DFT results

[r2SCAN shifted to the HSE06 gap+SOC] monoclinic BiMgO5P (P21/c): 589 nm refractive index for polarization 43° off the c-axis = 1.90, real part of the refractive index at 589 nm with the electric field 20° off the a axis = 1.95, refractive index n_b at 589 nm = 1.96
[r2SCAN shifted to the HSE06 gap] orthorhombic TiCsF5 (Immm): refractive index n_a at 589 nm = 1.42, refractive index n_b at 589 nm = 1.48, refractive index n in the crystallographic c direction at λ = 589 nm = 1.49
[r2SCAN shifted to the HSE06 gap] trigonal Cs3LaAs2O8 (P-3m1): n_⊥c (λ = 589 nm) = 1.73, refractive index n in the crystallographic c direction at λ = 589 nm = 1.72
[r2SCAN+rVV10 shifted to the HSE06 gap] C3H5N9 (P-1): 589 nm refractive index for polarization 37° off the c-axis = 1.60, 589 nm refractive index along an indicatrix axis inclined at 46° to b = 1.76, real part of the refractive index at 589 nm with the electric field 43° off the a axis = 1.85
[r2SCAN shifted to the HSE06 gap] triclinic IrCsF6 (P-1): refractive index n_a at 589 nm = 1.20, 589 nm refractive index for polarization 44° off the c-axis = 1.59, 589 nm refractive index along an indicatrix axis inclined at 36° to b = 1.66
[r2SCAN shifted to the HSE06 gap] rhombohedral RhKF6 (R-3): n_⊥c (λ = 589 nm) = 2.94, refractive index n in the crystallographic c direction at λ = 589 nm = 2.73
[r2SCAN shifted to the HSE06 gap+SOC] monoclinic PbHSe (P21/c): refractive index n_a at 589 nm = 2.68, refractive index n in the crystallographic c direction at λ = 589 nm = 4.68, refractive index n_b at 589 nm = 5.12
[r2SCAN shifted to the HSE06 gap] rhombohedral Pt3Sr2O8 (R-3m): n_⊥c (λ = 589 nm) = 2.37, refractive index n in the crystallographic c direction at λ = 589 nm = 2.09
[r2SCAN shifted to the HSE06 gap] monoclinic ZrTlS2F (P21/m): refractive index along a* (λ = 589 nm) = 2.30, refractive index n in the crystallographic c direction at λ = 589 nm = 2.87, refractive index n_b at 589 nm = 2.98
[r2SCAN+U+rVV10 shifted to the HSE06 gap] rhombohedral In3MnTl3Br8 (R-3m): n_⊥c (λ = 589 nm) = 2.34, refractive index n in the crystallographic c direction at λ = 589 nm = 2.33
[r2SCAN+rVV10 shifted to the HSE06 gap] orthorhombic C5H11NO2 (Pnma): refractive index n_a at 589 nm = 1.64, refractive index n_b at 589 nm = 1.55, refractive index n in the crystallographic c direction at λ = 589 nm = 1.62
[r2SCAN+rVV10 shifted to the HSE06 gap] triclinic C12H34Cl2N2O2 (P-1): real part of the refractive index at 589 nm with the electric field 26° off the a axis = 1.58, 589 nm refractive index for polarization 22° off the c-axis = 1.59, 589 nm refractive index along an indicatrix axis inclined at 45° to b = 1.59
[r2SCAN shifted to the HSE06 gap+SOC] monoclinic Mo2BiRbO8 (P21/c): refractive index n_b at 589 nm = 2.18, real part of the refractive index at 589 nm with the electric field 7° off the a axis = 2.25, refractive index at 589 nm for light polarized nearly perpendicular to the ab plane = 2.27
[r2SCAN+rVV10 shifted to the HSE06 gap] rhombohedral LaNaSeS (R3m): n_⊥c (λ = 589 nm) = 2.47, refractive index n in the crystallographic c direction at λ = 589 nm = 2.33
[r2SCAN shifted to the HSE06 gap+SOC] tetragonal LuSb2O4I (P4/mmm): n_⊥c (λ = 589 nm) = 2.95, refractive index n in the crystallographic c direction at λ = 589 nm = 2.89
[r2SCAN+rVV10 shifted to the HSE06 gap] triclinic C10H11N3O5 (P-1): real part of the refractive index at 589 nm with the electric field 8° off the a axis = 1.56, principal refractive index at 589 nm approximately along b* = 1.83, refractive index n for 589 nm light polarised normal to (001) = 2.00